Calculated properties

| Crystal | Symmetry | Theory | Result |
|---|---|---|---|
| LaNiP | P6$_{3}$/mmc | r2SCAN | mean Bader basin volume (La) 20.8 Å³; mean Bader basin volume (Ni) 15.4 Å³; mean Bader basin volume (P) 21.3 Å³ |
| RhZn2Al | I-4m2 | r2SCAN | mean Bader basin volume (Rh) 20.8 Å³; mean Bader basin volume (Zn) 13.0 Å³; mean Bader basin volume (Al) 7.8 Å³ |